a fit to the RPA's screening (on r2SCAN's bands) predicts that CaFe2O4-type In2O4Sr has an inverse range of the screening of 1.42 Å⁻¹.
a fit to the RPA's screening (on r2SCAN's bands) gives SSiTe [P21/c, No. 14] an inverse range of the screening of 1.14 Å⁻¹.